An O atom (bonded to 3 Ga and 1 Zn; 3.26 Å from the defect) at an O vacancy (charge 0; the missing O was bonded to 2 In, 1 Ga and 1 Zn; nearest metals In at 2.0 Å, In at 2.1 Å, Ga at 2.4 Å, Zn at 2.4 Å and In at 3.2 Å) in amorphous InGaZnO₄ was studied in r2SCAN (remark: not checked against measurements; a learned potential made the glass; with the core hole its sign may differ), where its O 1s binding energy shift without final-state effects, relative to the O average in the defect-free film equals 0.34 eV and its initial-state O 1s core-level binding energy shift relative to the same atom in the defect-free structure equals 0.10 eV.